Computed values

When a neutral antimony-site vacancy (next to 4 In) in In2GaSb3 (indium gallium antimonide) in P3m1, No. 156 (24-site supercell) is calculated with DFT (PBE), the mean outward NN displacement Δr around the defect is -0.237 angstrom and the displacement d_max of the most displaced host atom is 0.906 angstrom.
When a neutral Co vacancy in CoNi2Si6 in Immm (36-atom cell) is calculated with DFT (PBEsol), the mean outward NN displacement Δr around the defect is -0.100 angstrom and the displacement d_max of the most displaced host atom is 0.125 angstrom.